[DFT (r2SCAN)] Ag6InSn (space group P4/mmm): V/N = 19 Å3/atom
[DFT (PBEsol)] Pb2HfZrO6 (space group Pmm2, #25), on the lattice of Pb2HfTiO6: average distance from each atom to its closest neighbor = 2.097 Å, average of the 5 shortest interatomic distances from the Zr site = 2.018 Å
[DFT (PBE)] Hf3Zr2S10, atomically thin sheet, +1.5% uniaxial strain along a shortest lattice vector: E_vac − E_CBM = 5.2 eV
[DFT (PBEsol)] YBiV2O8 (space group I-4m2), -1.5% biaxial strain in the (110) plane: E(ε) − E(0) = 3.365 meV atom⁻¹, ⟨σ∥⟩ (tension positive) = -2.524 GPa